{"compound": "Cs2LiYBr6", "space_group": "Fm-3m, cubic", "method": "r2SCAN+rVV10", "5p orbital population per Cs atom (occupied states)": 6.0, "occupied Cs 5p band centre relative to the VBM [eV]": -6.51, "4d orbital population per Y atom (occupied states)": 1.7, "4p orbital population per Br atom (occupied states)": 5.6, "occupied Br 4p band centre relative to the VBM [eV]": -1.22}